[SCAN+rVV10] Mg5SSe5Sr (space group Cm, #8) (remark: doubtful: it includes the strain energy of another functional's geometry): energy of mixing from SrMg5Se6 and SrMg5S6 in the C2/m structure = 6.670 meV/atom
[DFT-LDA] Co2Cu2In3Sb3 (space group P3m1, #156): density of states within about 0.2 eV of the Fermi level = 0.493 states/eV per atom
[r²SCAN-L] Ru3GeSi2 (space group P4/mmm), (110) surface, 8.3 Å film: work function = 4.8 eV
[r2SCAN meta-GGA] B6CaW2 (space group Immm, #71), chlorine dopant on a boron site (ClB) (8-fold site), site fraction 1/18: density of states within about 0.4 eV of the Fermi level = 0.247 states/eV per atom
[r2SCAN meta-GGA] tetragonal HfO3Sr (space group I4/mcm, #140), potassium dopant on a strontium site (KSr), site fraction 1/6: calculated widest gap near the Fermi level = 4.655 eV, calculated gap between filled and empty levels = 0.000 eV [measured: undoped HfO3Sr (cubic perovskite, Pm-3m): band gap = 6.1 eV]
[r²SCAN+SOC] AgPd2Zn6 (space group P-62m, #189): calculated band gap = 0.0 eV
[HSE06 hybrid DFT] Ni2AgSi, (110) film, about 8 Å thick (on the ordered crystal's own axes), with Au for the outermost Ag: calculated band gap = 0.0 eV
[HISS] Cs2H6MnNa (space group P-3m1, #164) (remark: doubtful): calculated widest gap near the Fermi level = 3.549 eV